compound, space group, system, theory, largest local magnetic moment (spin contribution) [μ_B], experiment
MnFeBO4, Pnma, -, r2SCAN, 4.460, -
MnO, #119, -, PBEsol, 4.027, "MnO (phase not stated): ordered moment 4.58 μB (for Mn, type-II antiferromagnetic phase)"
Hf4Co2C, #227, -, PBE, 0.000, -
Cd2MnSeTe2, Imm2, "-3% biaxial strain in the (001) plane, other dimensions held", LDA, 4.622, -
Ba2MnSeO6, R-3m, -, PBE+U, 4.500, -
KNa7Ni2O6, C2/m, -, r2SCAN, 1.470, -
Eu6Pd6P17, I-43m, -, PBE+U, 6.670, -
hexagonal perovskite RbNiCl3, -, ε_biax = -2.25% in the (0001) plane, rev-vdW-DF2+U, 1.715, "unstrained RbNiCl3 (P63/mmc): ordered moment 1.3 μB (for Ni, extrapolated to 0 K, neutron diffraction)"